Simulation summary

Task: estimate the ωB97X-D3(BJ) result for gaseous Ti(OMe)4(OMe2)⁺ (doublet, cation of: (dimethyl ether)tetramethoxotitanium).
Answer: shortest Ti-O distance (center to ligand) 1.756 Å, longest Ti-O distance (center to ligand) 2.167 Å, smallest O-Ti-O angle 83 degrees and largest O-Ti-O angle 177 degrees